DFT results

DFT-r2SCAN gives Ba2Mg15Al2 (R-3m, No. 166) a mean Bader basin volume (Ba) of 31.8 Å³, a mean Bader basin volume (Mg) of 16.7 Å³ and a mean Bader basin volume (Al) of 39.2 Å³.
DFT-r2SCAN gives Mg2NbIn4 (I4/mmm, No. 139) a mean Bader charge (Mg) of 1.50 e, a mean Bader charge (Nb) of 0.08 e and a mean Bader charge (In) of -0.77 e.